Calculated properties

α-titanium(III) oxide by HISS → N(E) within ~0.4 eV of EF 0.017 states/eV per atom